Simulation summary

titanium cobalt tin telluride (Ti2Co2SnTe) (P-4m2), (0 0 1) face, NSP calculation; r2SCAN+rVV10 (remark: may be polar); surface energy 2.30 J/m2
W2MoSe4S2 (0001) (R3m); r2SCAN+rVV10; surface energy 0.19 J/m2
Li2Zn2InGa5As8 (0 1 1) (Pmm2); DFT (PBEsol); surface energy 0.69 J/m2
gold indium aluminum telluride (Au2InAlTe4) (I-4), (1 0 2) face; r2SCAN meta-GGA; surface energy 0.25 J/m2